## α-Co, substitutional P
RPBE results
solute local moment: 0.0 Bohr magnetons
defect-induced magnetic moment change ΔM: -2.4 Bohr magnetons

## hcp Ti, Si-vacancy complex, in the lowest form on its migration path
r²SCAN results
solute local moment: 0.0 Bohr magnetons
defect-induced magnetic moment change ΔM: 0.9 Bohr magnetons

## Al, substitutional Cr
RPBE results
solute local moment: 2.4 Bohr magnetons
defect-induced magnetic moment change ΔM: 2.5 Bohr magnetons

## Au [Fm-3m], Ti on Au's site
RPBE results
solute local moment: 0.0 Bohr magnetons
defect-induced magnetic moment change ΔM: 0.0 Bohr magnetons